perovskite yttrium scandate
functional: r2SCAN
E_f: -3.86 eV per atom

Ca13Li2Ge18N32 in C2, #5
functional: r2SCAN
E_f: -0.63 eV per atom

Pt8Re in I4/mmm, #139
functional: r2SCAN
E_f: -0.05 eV per atom

Zr3Y4O12 in P-1, #2
functional: r2SCAN
E_f: -3.84 eV per atom

Ta8Ir8Sr3Ba12KO48 in F-43m, #216
functional: PBEsol
E_f: -2.47 eV per atom

Th2Al6La3CaO18 in C2, #5
functional: r2SCAN
E_f: -3.54 eV per atom

Cu4Ba3P2 in P-3m1, #164
functional: vdW-DF-cx
E_f: -0.53 eV per atom

InSr7 in Cmcm, #63
functional: r2SCAN
E_f: -0.16 eV per atom